Computed values

compound, symmetry, method, theoretical band gap [eV]
ordered Sn₀.₁₂₅Si₀.₈₇₅, "Cm, no. 8", evGW0@r2SCAN, 0.86